r2SCAN+rVV10 run on tetragonal CuAlSe2 (101) grown on tetragonal CuInSe2 (101), fit 2 finished: work of separation = 0.61 J/m², shortest distance across = 2.34 Å, interface dipole = -0.17 eV
r2SCAN+rVV10 run on orthorhombic SnS (100) grown on trigonal MgI2 (0001) finished: work of separation = 0.22 J/m², shortest distance across = 3.77 Å, interface dipole = 0.17 eV
r2SCAN+rVV10 run on ZrC (001)–Y (0001) interface finished: work of separation = 2.59 J/m², work of adhesion (at most twice the metal's surface energy) = 2.42 J/m², contact angle = 0 degrees, spacing = 2.34 Å
r2SCAN+rVV10 run on cubic MgAg (111) grown on hexagonal WS2 (0001) (remark: this method failed a lab check: work of separation) finished: work of separation = 0.59 J/m²